First-principles data

product adduct in the gas-phase ligand-exchange reaction of InHCl2 with SiH4 to give InH2Cl and SiH3Cl, singlet spin state / ωB97M-V//ωB97X-D3(BJ) (remark: not checked against measurements) / enthalpy minus the summed enthalpies of the isolated reactants, all at 298 K: -11.4 kJ/mol
[Ga(C5H7NO4)(H2O)3]⁺ dissolved in water, octahedral, singlet, ligand bound by 1 amine N and 2 carboxyl O; ligand, in any protonation state: L-glutamate / ωB97M-V/SMD//B3LYP-D4 with no outer waters / IAO partial charge of Ga: 1.32 e / intrinsic atomic orbital charge on the L-glutamate ligand: -1.02 e / ⟨q_IAO⟩ of the H₂O ligands: 0.23 e / most positive H atomic charge (IAO): 0.451 e
low-cristobalite SiO2 (101) facet terminated by single silanols at 4.9/nm², N atom (in a molecule with no bond to the surface; bonded to 2 C and Mo; one of 4 alike) of intact adsorbed Mo(NMe2)4, surface coverage 0.61 nm⁻² / r2SCAN ΔSCF on r2SCAN+rVV10 geometries (remark: not checked against measurements) / ΔEB(N 1s) vs. N bonded to 2 C and Mo in gas-phase Mo(NMe2)4: 0.08 eV / initial-state part of the N 1s shift (relative to N bonded to 2 C and Mo in gaseous Mo(NMe2)4): 0.67 eV / final-state (screening) part of the N 1s shift (relative to N bonded to 2 C and Mo in gaseous Mo(NMe2)4): -0.59 eV
HfO2 (space group Pca21), C on O's site, on the O site with 4 Hf neighbours at a mean 2.18 Å, net spin 0 μB at charge +2 and 1 μB at charge +1, in a metastable form at charge +2 / HISS (remark: such barriers missed their lab check, and real ones can be far lower) / activation barrier for capture of an electron at charge +2, Marcus model: 0.81 eV / classical h⁺ capture barrier (CCD curve crossing, q_initial = +1): 0.60 eV / non-radiative hole-capture barrier by Marcus theory, starting from charge state +1: 0.45 eV
amorphous Ga-Zn oxide (Ga:Zn = 1:5), O atom (bonded to 4 Zn; 3.51 Å from the defect) at interstitial H (charge -1; as a hydroxyl; nearest metals Zn at 2.4 Å, Ga at 2.4 Å, Zn at 2.5 Å, Zn at 2.7 Å and Zn at 2.7 Å) / r2SCAN (remark: such values missed their lab check; a learned potential made the glass; metals trap two of the electrons, and in HSE06 such forms are almost never as stable as charge +1; includes a lasting rearrangement of the glass) / ¹⁷O quadrupolar coupling constant C_Q: -1.91 MHz / ηQ: 0.55
RuTi (space group Pm-3m, No. 221), vacancy-assisted indium migration, Ti-site substitutional–vacancy pair, vacancy also on the Ti site / RPBE on r2SCAN geometries (remark: not checked against measurements; an upper bound; activation energies built on it missed their lab check) / Em (3D): 2.40 eV / highest transition-state energy among the impurity hops, referenced to the ground-state impurity–vacancy complex: 2.16 eV
monoclinic ZrO2 (space group P21/c), C on O's site next to Ga on Zr's site, charge +2, spin 1/2, on the O site with 3 Zr at a mean 2.09 Å, about C1 symmetry, nucleus: Zr with 7 O at 2.05 to 2.30 Å, 3.47 Å from the atom with the most spin / r2SCAN on HSE06 geometries (remark: the isotropic part lacks core polarization; in a test radical the isotropic part was over 25% off the all-electron value) / axial hyperfine parameter b of ⁹¹Zr (defined by A∥ = a + 2b): -1.39 MHz
alpha-GeSe (space group Pnma, No. 62), bismuth on the selenium site (BiSe) / r2SCAN+rVV10 / distance between Bi and its nearest neighbor Ge in the +1 charge state: 2.76 angstrom / off-centre displacement of the Bi atom at charge +1: 0.38 angstrom / distance between Bi and its nearest neighbor Ge in the -1 charge state: 2.75 angstrom / off-centre displacement of the Bi atom at charge -1: 0.20 angstrom
AlH(CH3)I adsorbate on Al/Cu-terminated η2-CuAl(001) slab (axes b < c < a) / detailed balance with unit sticking on rev-vdW-DF2 (remark: this method missed its lab check on binding energies) / log10 of the rate constant for desorption in s⁻¹ at 200 °C: -4.8 / log10 of the rate constant for desorption in s⁻¹ at 300 °C: -0.9 / log10 of the rate constant for desorption in s⁻¹ at 400 °C: 1.8
bare Ir(111) surface, B atom (bonded to 3 C, and to 3 Ir of the surface) of intact adsorbed BMe3, surface coverage 0.98 nm⁻² / r2SCAN ΔSCF on r2SCAN+rVV10 geometries (remark: not checked against measurements; at best metastable, as a reacted form is lower) / core-level B 1s binding-energy shift (relative to B bonded to 3 C in gaseous BMe3, after adding the adsorbate-free surface's work function): -1.29 eV / initial-state part of the B 1s shift (relative to B bonded to 3 C in gaseous BMe3, after adding the adsorbate-free surface's work function): 2.28 eV / final-state (screening) part of the B 1s shift (relative to B bonded to 3 C in gaseous BMe3, after adding the adsorbate-free surface's work function): -3.57 eV
monoclinic Ga2O3, gallium vacancy next to nitrogen on the oxygen site (VGa–NO), Ga site: 4-fold O coordination, mean distance 1.84 Å, O site: 3-fold Ga coordination, mean distance 1.87 Å, net moment 0 μB (q = -2) and 1 μB (q = -3) / DD-r2SCAN (remark: one charge is never the lowest (negative U); the pair isn't bound at some charges) / generalised configuration coordinate offset ΔQ between the -2 and -3 charge states: 5.20 amu^½ Å / ΔR_max between charge states -2 and -3: 0.64 angstrom
single nickel atom on the (110) face of vanadium / PBEsol / shortest interatomic distance to V at the equilibrium adsorption site (lowest in energy): 2.28 angstrom / vertical distance above the outermost atom of the clean surface, at the minimum-energy site: 1.70 angstrom / atoms-in-molecules (AIM) charge at the lowest-energy site: -0.59 e / absolute Hirshfeld spin moment of the adatom at its most stable site: 0.00 Bohr magnetons
the reaction SiHCl3* → SiHCl2* + Cl* on Si-terminated CoSi2(111) precovered with 4.0 (Cp) per nm², 1.49 nm² cell / rev-vdW-DF2 (remark: the layer has a lower arrangement that the search missed; the barrier may be too low, as DFT didn't follow the whole path) / dTS(Si-Cl), breaking bond: 3.28 angstrom / modulus of the imaginary harmonic frequency of the transition structure on a rigid slab: 21 cm-1 / q_Bader(ads) at the TS: -0.90 e / ZPE(TS) − ZPE(reactant state): -0.07 eV
SiO2/Si0.75Ge0.25(110) strained to Si, Si dangling bond (backed by three Si, a centre of the Pb family) near the interface, 0.7 Å into the Si0.75Ge0.25 from interface 2, total charge 0, reaction: Si-H + H2O → Si-OH + H2 / r2SCAN+rVV10 (remark: one path at one site in one model; the bonds that change differ from those named; the reactants have a lower arrangement; the products have a lower arrangement; not checked against measurements) / energy of the final state relative to the initial state: 0.28 eV
As vacancy complexed with 2 H near the Al2O3/As-terminated In0.5Ga0.5As(001) heterointerface, 1.1 Å inside the In0.5Ga0.5As from interface 1, where its top As-terminated (001) surface meets Al2O3 / r2SCAN (remark: one site in one model; shallow levels aren't counted) / lowest-energy charge state over the entire In0.5Ga0.5As bandgap: 1 e
O2 on the SrO-terminated, hydroxylated tetragonal SrTiO3(001) surface (3.3 nm⁻² OH bridging two Sr atoms, 3.3 nm⁻² lattice OH), non-dissociative adsorption, θ = 0.83 nm⁻² / rev-vdW-DF2//r2SCAN+rVV10 (remark: not checked against measurements; the real surface's reconstruction is left out; the surface is metastable, as it has a lower form) / electronic adsorption energy ΔE_ads, exothermic negative: -0.16 eV
Ga3AlP4 (space group P-43m, No. 215), rhodium on the aluminum site (RhAl), chemically ordered alloy / HSE06 / distance between Rh and its nearest neighbor P in the +2 charge state: 2.26 angstrom / off-centre displacement of the Rh atom at charge +2: 0.02 angstrom / distance between Rh and its nearest neighbor P in the +1 charge state: 2.28 angstrom / off-centre displacement of the Rh atom at charge +1: 0.11 angstrom / distance between Rh and its nearest neighbor P in the 0 charge state: 2.28 angstrom / off-centre displacement of the Rh atom at charge 0: 0.28 angstrom
Zr (space group P6_3/mmc, No. 194), brittle cleavage parallel to the (11-20) crystallographic plane, cleaved between atomic layers spaced 1.62 Å apart / r2SCAN+rVV10 on r2SCAN geometries (remark: not checked against measurements; r2SCAN probably overstates the clean faces' magnetism) / ideal work of separation to form two surfaces relaxed with (1×1) periodicity: 3.90 J m-2 / ideal work of separation W_sep to create two unrelaxed surfaces: 4.12 J m-2 / peak cohesive stress in unrelaxed cleavage, approximated by the stress at r2SCAN's peak-stress opening: 18.2 GPa
I atom transfer from adsorbed AlHI2 to the Al-terminated NiAl(100) surface, leaving AlHI* / rev-vdW-DF2 (remark: the saddle has no imaginary mode on a rigid slab; an earlier saddle may be higher) / dTS(Al-I), breaking bond: 3.61 angstrom / q_Bader(ads) at the TS: -1.25 e / ZPE(TS) − ZPE(reactant state): -0.01 eV
all-amorphous HfO2-on-InGa3Zn2O8 stack, O atom (bonded to 1 H at 0.98 Å and 2 Hf at 2.11 to 2.18 Å; bonded to the added H; 5.2 Å into the amorphous HfO2 from the interface) at interstitial H (charge +1; 5.7 Å into the amorphous HfO2 from the interface) in a stack / r2SCAN ΔSCF on HSE06 geometries (remark: atoms' shifts narrowly missed their lab check; one small model of the interface; includes a wider rearrangement of the stack) / O 1s BE shift (reference: mean peak position inside the amorphous HfO2, defect absent): 1.57 eV
unterminated 4H-SiC(11-20) surface, Hf atom (bonded to 4 N, and to C of the surface) of intact adsorbed Hf(NMe2)4, surface coverage 0.93 nm⁻² / r2SCAN ΔSCF on r2SCAN+rVV10 geometries (remark: not checked against measurements; partly dissociated, with a bond stretched by over 18%; less sure for a transition metal in a compound) / initial-state core-level binding-energy shift of Hf 4f7/2 relative to Hf bonded to 4 N in TDMAH gas: 3.82 eV
aniline adsorbed on GaN(10-10), with one NH2 on each top Ga and one H on each top N, coverage 1.01 per nm², intact / RPBE-D3//r2SCAN+rVV10 (remark: not checked against measurements) / electronic adsorption energy ΔE_ads, exothermic negative: -0.69 eV
interstitial oxygen close to the interface of Al2O3 with the (0001) face of 4H-SiC, 5.2 Å into a-Al2O3 from interface 2 (C-face 4H-SiC(000-1)/Al2O3), coordinated by 2 Al in charge state 0, by 3 Al in charge state -2 / HSE06 (remark: one site in one model; the defect moves or rebonds away from this site; its depth differs with its charge; this method missed its lab check) / defect level (0/-2) above EV of 4H-SiC: 0.24 eV / EC − E(0/-2) for 4H-SiC: 2.89 eV / thermodynamic charge-state transition energy (0/-2) measured from the valence band top of amorphous Al2O3: 2.22 eV / thermodynamic transition level (0/-2), energy below the conduction band minimum of amorphous Al2O3: 3.22 eV
bare (110) surface of In0.5Ga0.5As, etch step *GaBr2 + HBr(g) → *GaBr2-Br + H (on 1 As), where Br is shared with In (HBr splitting its H-Br bond; once the site has reacted with 2 HBr), supercell cross-section 1.46 nm² / HSE06-D3(BJ)//r2SCAN+rVV10 (remark: its k-points omit Γ, so the gap may be too wide; the alloy is an ordered stand-in) / calculated initial thin-slab band gap including surface states: 1.96 eV / E_HOMO (slab, before reaction, vs. vacuum): -5.84 eV / pre-reaction lowest unoccupied energy level of the slab with respect to vacuum: -3.88 eV / calculated electronic band gap of the product-adsorbed thin slab, with surface states included: 1.86 eV